Simulation summary

We ran r²SCAN on the copper germanide Cu₃Ge (space group Pm3̄m, #221) and found that its ratio of absorption cross-section to particle volume for a small sphere suspended in water at wavelengths of 400 to 700 nm is 27 μm²/μm³ and its ratio of absorption cross-section to particle volume for a small sphere suspended in water at wavelengths of 700 to 1350 nm is 1.6 μm²/μm³.